Calculated properties

LiPd₄AgAl₂ [R3̄m, no. 166], Cd_{Al} defect, with 25% cadmium / DFT (PBEsol) / a-axis lattice constant 4.328 angstrom / average of the 14 shortest interatomic distances from the doping site 2.874 angstrom / atomic volume change ΔΩ/Ω_0 2.751 %